Computed values

* a-In-Hf-Zn-O (In:Hf:Zn = 3:1:2) containing an H_i defect, 145-atom cell, configuration 6, Fermi energy at the conduction band edge, ½H2 reference: HSE06 (relaxed in HSE06) (remark: a learned potential made the glass; the activation energy is too high, to judge by measurements on In-Ga-Zn oxides; corrected for the glass's own relaxation) ΔE_f(min) + ΔE_m(long-range) for charge state +1 0.48 eV
* H interstitial in an amorphous Sn-Zn mixed oxide (Sn:Zn = 1:2 by moles of metal), 154-atom cell, configuration 4, Fermi energy at the conduction band edge, ½H2 reference: DFT-HSE06 (remark: a learned potential made the glass; the activation energy is too high, to judge by measurements on In-Ga-Zn oxides) ΔE_f(min) + ΔE_m(long-range) for charge state +1 -0.04 eV
* H interstitial in an amorphous In-Zn mixed oxide (In:Zn = 1:2 by moles of metal), 156-atom cell, configuration 7, Fermi energy at the conduction band edge, ½H2 reference: DD-PBE0 (remark: a learned potential made the glass; the activation energy is too high, to judge by measurements; corrected for the glass's own relaxation) ΔE_f(min) + ΔE_m(long-range) for charge state +1 0.05 eV